First-principles data

Compound, Symmetry, Functional, Mean Bader basin volume (Y) [Å³], Mean Bader basin volume (Sc) [Å³]
Sc7Y, Fm-3m, r2SCAN, 25.2, 24.7